Simulation summary

hexagonal zirconium monosilicide in #194
functional: vdW-DF-cx
remark: doubtful
N(E) within ~0.2 eV of E_F: 0.199 states/eV per atom

Nb2Si in Fm-3m
functional: rev-vdW-DF2
N(E) within ~0.2 eV of E_F: 0.746 states/eV per atom
mean Fermi speed: 5.189 10⁵ m/s

mitrofanovite Pt3Te4 in R-3m
functional: rev-vdW-DF2
N(E) within ~0.2 eV of E_F: 0.334 states/eV per atom

tetragonal NbRu, +2.4% strain along [110], no Poisson relaxation
functional: DFT-PBE
N(E) within ~0.2 eV of E_F: 1.238 states/eV per atom
mean Fermi speed: 4.301 10⁵ m/s
σ (uniaxial, tension positive): 6.909 GPa

orthorhombic In3Sn in #65, +1.5% (010) biaxial strain, out-of-plane dimension fixed
functional: DFT-PBE
N(E) within ~0.2 eV of E_F: 0.483 states/eV per atom
mean Fermi speed: 9.433 10⁵ m/s
ΔE vs. the undeformed cell: 3.442 meV atom⁻¹
half-trace of the in-plane stress tensor (compression negative): 1.253 GPa

WC-type molybdenum phosphide
functional: r2SCAN+rVV10
N(E) within ~0.2 eV of E_F: 0.367 states/eV per atom
mean Fermi speed: 6.475 10⁵ m/s
direction-averaged Drude plasma frequency: 5.541 eV
ab-plane unscreened plasma frequency: 5.214 eV
ω_p ∥ c: 6.143 eV
orientation-averaged ρλ product: 11.42 10⁻¹⁶ Ω m²

tetragonal titanium monofluoride in #131, at 10 gigapascals
functional: DFT-PBE
N(E) within ~0.2 eV of E_F: 0.968 states/eV per atom
mean Fermi speed: 2.768 10⁵ m/s

trigonal C3Ge5 in #156, at 12 gigapascals
functional: optB86b-vdW
N(E) within ~0.2 eV of E_F: 0.256 states/eV per atom

CuSe in Pmmn
functional: r2SCAN+D3(BJ)
N(E) within ~0.2 eV of E_F: 0.442 states/eV per atom
mean Fermi speed: 5.272 10⁵ m/s

tetragonal As2Ni2Sr in #129
functional: DFT-PBEsol
N(E) within ~0.2 eV of E_F: 0.634 states/eV per atom

hexagonal BSi2Ti6 in #189, +3% (0001) biaxial strain, out-of-plane dimension fixed
functional: DFT-PBE
N(E) within ~0.2 eV of E_F: 0.658 states/eV per atom
ΔE vs. the undeformed cell: 28.09 meV atom⁻¹
half-trace of the in-plane stress tensor (compression negative): 9.606 GPa

CsCl-type ruthenium monosilicide
functional: DFT-PBE
N(E) within ~0.2 eV of E_F: 0.127 states/eV per atom

Ru in Fm-3m
functional: DFT-PBEsol
N(E) within ~0.2 eV of E_F: 1.043 states/eV per atom
mean Fermi speed: 6.964 10⁵ m/s
isotropic shear modulus μ (Hill approximation): 208.4 GPa
polycrystalline Young's modulus (Hill): 520.0 GPa
c11: 526.0 GPa
c12: 251.9 GPa
experiment: Ru (P63/mmc): shear modulus = 176 GPa; Ru (hcp, P63/mmc): Young's modulus = 422 GPa

tetragonal NbO4Zr in #115, ε_biax = +1.2% in the (001) plane
functional: DFT-PBE
remark: doubtful: the average over energy may be far from the value at the Fermi level itself, and can even change the other way
N(E) within ~0.2 eV of E_F: 0.645 states/eV per atom

rock-salt TiC in Fm-3m, at 2 GPa
functional: DFT-r2SCAN
N(E) within ~0.2 eV of E_F: 0.128 states/eV per atom
melting temperature T_m: 3314 K
experiment: TiC (fcc, Fm-3m) at ambient pressure: melting point = 3160 °C

Pt2Pd3Ge2Si3 in P3m1, at 2.5 GPa
functional: DFT (LDA)
N(E) within ~0.2 eV of E_F: 0.400 states/eV per atom

HfNbS4, sheet, +2% biaxial strain in its plane
functional: DFT-PBE
N(E) within ~0.2 eV of E_F: 0.450 states/eV per atom

tetragonal diiron arsenide in #129, FM state
functional: SCAN
N(E) within ~0.2 eV of E_F: 0.725 states/eV per atom
spin polarization around the Fermi energy: -26.40 %
highest spin moment of any atom: 2.718 μ_B
experiment: Fe2As (Cu2Sb type, P4/nmm): ordered moment = 1.28 μB (for Fe, M(I) site)

MoRuSe2Te2 in P2/m
functional: DFT (LDA)
N(E) within ~0.2 eV of E_F: 0.473 states/eV per atom

B1 lanthanum monotelluride
functional: DFT-PBE
N(E) within ~0.2 eV of E_F: 0.701 states/eV per atom
mean Fermi speed: 6.451 10⁵ m/s

Pb2ZnSe2Te in Immm
functional: DFT-PBEsol
remark: doubtful
N(E) within ~0.2 eV of E_F: 0.101 states/eV per atom

AuBiH4 in Cmmm, at 4 GPa
functional: optB88-vdW
remark: doubtful: it relaxed to a cell whose proportions differ from the given one's by over 8%
N(E) within ~0.2 eV of E_F: 0.236 states/eV per atom

tetragonal CoFe3MnNi in #99
functional: DFT-PBE
remark: doubtful
N(E) within ~0.2 eV of E_F: 1.058 states/eV per atom
spin polarization around the Fermi energy: -8.94 %
highest spin moment of any atom: 2.434 μ_B

β-tin-type indium antimonide in #119, ε_biax = -0.8% in the (001) plane
functional: PBE+D3(BJ)
N(E) within ~0.2 eV of E_F: 0.403 states/eV per atom
mean Fermi speed: 11.96 10⁵ m/s
half-trace of the in-plane stress tensor (compression negative): -1.159 GPa